Simulation summary

When CaZrF6 (R-3) is calculated with r2SCAN, the density is 2.624 g/cm³, the mean distance to the nearest neighbour is 2.045 Å, the lattice constant a is 6.032 Å, the lattice constant c is 14.78 Å and the mean distance from the Zr site to its 6 nearest neighbours is 2.015 Å. When Mn₂FeCoAl₈ (I4/mmm) is calculated with PBEsol, the density is 4.777 g/cm³, the mean distance to the nearest neighbour is 2.489 Å, the lattice constant a is 4.247 Å, the lattice constant c is 16.98 Å, the mean distance from Fe to its 8 nearest neighbours is 2.485 Å and the mean distance from Co to its 8 nearest neighbours is 2.485 Å. When Al5P2Sb2As (P1) is calculated with r2SCAN, the density is 3.532 g/cm³, the mean distance to the nearest neighbour is 2.448 Å, the lattice constant a is 5.792 Å, the lattice constant b is 7.070 Å, the lattice constant c is 7.102 Å and the mean distance from As to its 4 nearest neighbours is 2.474 Å. We ran r2SCAN on Li4HgSb2 (R-3m) and found that its density is 4.319 g/cm³, its mean distance to the nearest neighbour is 2.773 Å, its lattice constant a is 4.837 Å, its lattice constant c is 26.86 Å and its mean distance from the Li site to its first shell of neighbours is 3.132 Å. We ran PBEsol on Li2O (Fm-3m) (+1.6% uniaxial strain along [110]) and found that its density is 2.052 g/cm³, its mean distance to the nearest neighbour is 1.974 Å, its shortest distance from O to its first shell of neighbours is 1.974 Å, its longest distance from O to its first shell of neighbours is 2.001 Å and its mean transverse strain is -0.295 %. Experiment gives unstrained Li2O (Fm-3m) a density of 2013 kg/m³, or 2.013 g/cm³ (298 K). We ran r2SCAN on pyrite-type NiAs₂ (Pa-3) and found that its density is 7.292 g/cm³, its mean distance to the nearest neighbour is 2.389 Å, its lattice constant a is 5.748 Å and its mean distance from Ni to its 6 nearest neighbours is 2.389 Å. Measurements on it find a density of 7.24 g/cm³ (pyrite, 298 K) and a = 5.763 Å (pyrite, 298 K). We ran r2SCAN on MgP2O6 (C2/m) and found that its density is 2.945 g/cm³, its mean distance to the nearest neighbour is 1.576 Å, its lattice constant a is 9.952 Å, its lattice constant b is 3.552 Å, its lattice constant c is 5.906 Å and its β of the conventional cell is 100.0 °. Experimentally, MgP2O6 (amorphous) has a density of 2.43 g/cm³ (melt-quenched glass). When BeHgZn₃S₃Te₂ (Cm) is calculated with HSE06, the density is 5.461 g/cm³, the mean distance to the nearest neighbour is 2.376 Å, the lattice constant a is 13.44 Å, the lattice constant b is 3.992 Å, the lattice constant c is 9.908 Å and the β of the conventional cell is 120.0 °. We ran r2SCAN on In3Al2P4Sb (Imm2) and found that its density is 4.248 g/cm³, its mean distance to the nearest neighbour is 2.492 Å, its lattice constant a is 4.130 Å, its lattice constant b is 4.157 Å, its lattice constant c is 29.33 Å and its mean distance from the Sb site to its 4 nearest neighbours is 2.685 Å. We ran r2SCAN on RhPt₂Sn₂ (P-3m1) and found that its density is 12.67 g/cm³, its mean distance to the nearest neighbour is 2.660 Å, its lattice constant a is 4.465 Å, its lattice constant c is 5.545 Å and its mean distance from the Sn site to its 8 nearest neighbours is 2.819 Å. When Ti₃GeTe₈ (P2) is calculated with r2SCAN, the density is 6.073 g/cm³, the mean distance to the nearest neighbour is 2.729 Å, the lattice constant a is 6.057 Å, the lattice constant b is 8.010 Å, the lattice constant c is 6.971 Å and the β of the conventional cell is 90.07 °. We ran r2SCAN on ordered Ga₀.₂₅In₀.₇₅Sb₀.₇₅As₀.₂₅ (Pmm2) and found that its density is 5.570 g/cm³, its mean distance to the nearest neighbour is 2.678 Å, its lattice constant a is 4.474 Å, its lattice constant b is 9.017 Å, its lattice constant c is 6.314 Å and its mean distance from the In site to its 4 nearest neighbours is 2.792 Å. When Sn₅PbAs₆ (Cm) is calculated with r2SCAN+D3(BJ), the density is 6.168 g/cm³, the mean distance to the nearest neighbour is 2.655 Å, the lattice constant a is 16.55 Å, the lattice constant b is 4.087 Å, the lattice constant c is 10.05 Å and the β of the conventional cell is 97.92 °. We ran r2SCAN on ordered Mg₀.₇₅Hg₀.₂₅Te (Pm) and found that its density is 4.754 g/cm³, its mean distance to the nearest neighbour is 2.803 Å, its lattice constant a is 7.504 Å, its lattice constant b is 4.600 Å, its lattice constant c is 7.932 Å and its β of the conventional cell is 90.02 °. We ran r2SCAN+rVV10 on SnHfS2Se2 (P3m1) and found that its density is 5.895 g/cm³, its mean distance to the nearest neighbour is 2.606 Å, its lattice constant a is 3.717 Å, its lattice constant c is 24.44 Å and its mean distance from the Hf site to its 6 nearest neighbours is 2.611 Å. We ran r2SCAN on CoPt₃Si₈ (Pm-3m) and found that its density is 8.010 g/cm³, its mean distance to the nearest neighbour is 2.371 Å, its lattice constant a is 5.647 Å, its mean distance from Co to its 8 nearest neighbours is 2.333 Å and its mean distance from Pt to its 8 nearest neighbours is 2.485 Å. When Sn3GeS8 (C2) is calculated with r2SCAN, the density is 3.413 g/cm³, the mean distance to the nearest neighbour is 2.331 Å, the lattice constant a is 8.327 Å, the lattice constant b is 9.587 Å, the lattice constant c is 8.352 Å and the β of the conventional cell is 90.02 °. When SiN2 (Pa-3) (+0.5% uniaxial strain along [110]) is calculated with r2SCAN, the density is 4.240 g/cm³, the mean distance to the nearest neighbour is 1.613 Å, the shortest distance from Si to its first shell of neighbours is 1.892 Å, the longest distance from Si to its first shell of neighbours is 1.899 Å and the mean transverse strain is -0.051 %. When MgLa₃N (Pm-3m) is calculated with r2SCAN, the density is 5.431 g/cm³, the mean distance to the nearest neighbour is 2.805 Å, the lattice constant a is 5.182 Å and the mean distance from the La site to its 2 nearest neighbours is 2.591 Å. When ordered ZrS₀.₅Se₁.₂₅Te₀.₂₅ (P3m1) is calculated with r2SCAN+D3(BJ), the density is 5.174 g/cm³, the mean distance to the nearest neighbour is 2.664 Å, the lattice constant a is 3.776 Å, the lattice constant c is 24.73 Å and the mean distance from the Zr site to its 6 nearest neighbours is 2.685 Å. When KHfF₅ (Immm) is calculated with r2SCAN, the density is 3.704 g/cm³, the lattice constant a is 4.144 Å, the lattice constant b is 7.435 Å and the lattice constant c is 9.095 Å. When SiGeSb (P-3m1) is calculated with r2SCAN, the density is 4.006 g/cm³, the mean distance to the nearest neighbour is 2.440 Å, the lattice constant a is 3.997 Å, the lattice constant c is 13.33 Å and the mean distance from the Si site to its 4 nearest neighbours is 2.530 Å. We ran PBEsol on TiCuAl3 (I4mm) and found that its density is 4.340 g/cm³, its mean distance to the nearest neighbour is 2.642 Å, its lattice constant a is 2.901 Å, its lattice constant c is 17.49 Å and its mean distance from the Ti site to its 12 nearest neighbours is 2.817 Å. We ran r2SCAN on NbZrTi₂N₄ (Pmm2) and found that its density is 6.680 g/cm³, its mean distance to the nearest neighbour is 2.163 Å, its lattice constant a is 3.010 Å, its lattice constant b is 5.311 Å, its lattice constant c is 5.223 Å and its mean distance from the Nb site to its 6 nearest neighbours is 2.205 Å. When MgGa₂Se₄ (P-42m) is calculated with HSE06, the density is 4.450 g/cm³, the mean distance to the nearest neighbour is 2.453 Å, the lattice constant a is 5.491 Å, the lattice constant c is 5.936 Å and the mean distance from the Mg site to its 4 nearest neighbours is 2.570 Å. When ordered In₀.₅Al₀.₂₅Ga₀.₂₅S (Cm) is calculated with r2SCAN, the density is 3.930 g/cm³, the mean distance to the nearest neighbour is 2.397 Å, the lattice constant a is 10.99 Å, the lattice constant b is 6.876 Å, the lattice constant c is 6.108 Å and the β of the conventional cell is 123.6 °. We ran PBEsol on TiV (P2₁/m) and found that its density is 5.584 g/cm³, its mean distance to the nearest neighbour is 2.543 Å, its lattice constant a is 2.744 Å, its lattice constant b is 4.193 Å, its lattice constant c is 5.221 Å and its β of the conventional cell is 101.9 °. When ZnGdPtGe₂ (I-4m2) is calculated with PBEsol, the density is 10.50 g/cm³, the mean distance to the nearest neighbour is 2.599 Å, the lattice constant a is 4.091 Å, the lattice constant c is 10.64 Å and the mean distance from the Zn site to its 8 nearest neighbours is 2.699 Å. We ran r2SCAN on CsTlSnF₆ (P312) and found that its density is 4.497 g/cm³, its mean distance to the nearest neighbour is 2.183 Å, its lattice constant a is 6.580 Å and its mean distance from the Sn site to its 6 nearest neighbours is 1.980 Å. We ran HSE06 on CaFeS₂O₈ (C2/m) and found that its density is 3.097 g/cm³, its mean distance to the nearest neighbour is 1.588 Å, its lattice constant a is 8.183 Å, its lattice constant b is 5.300 Å, its lattice constant c is 7.131 Å and its β of the conventional cell is 92.59 °. We ran HSE06 on Pb₄MgS₅ (R-3m) and found that its density is 6.806 g/cm³, its mean distance to the nearest neighbour is 2.888 Å, its lattice constant a is 4.101 Å, its lattice constant c is 50.93 Å and its mean distance from the Mg site to its 6 nearest neighbours is 2.729 Å. We ran r2SCAN on ordered In₀.₅Ga₀.₅N (P-4m2) and found that its density is 6.576 g/cm³, its mean distance to the nearest neighbour is 2.020 Å, its mean distance from Ga to its 4 nearest neighbours is 1.978 Å and its mean distance from In to its 4 nearest neighbours is 2.145 Å.